First-principles data

HfTiS2Se2 (space group No. 164), H_i (q = 0) defect, cell size N_atoms = 24 by PBE+D3(BJ) (remark: doubtful: the average over energy may be far from the value at the Fermi level itself, and can even change the other way) => near-Fermi-level density of states (DOS, window half-width ≈ 0.4 eV) 0.299 states/eV per atom
NbSSe (space group No. 160), sheet, 2 layers thick by PBE => near-Fermi-level density of states (DOS, window half-width ≈ 0.2 eV) 0.893 states/eV per atom
Pb3Si2C (space group I-4m2), neutral Pb vacancy (next to 4 Si), 30-atom cell by LDA => near-Fermi-level density of states (DOS, window half-width ≈ 0.4 eV) 0.275 states/eV per atom
δ′-NbN (space group P63/mmc), (11-20) surface, 10.4 Å film by PBE => near-Fermi-level density of states (DOS, window half-width ≈ 0.2 eV) 0.409 states/eV per atom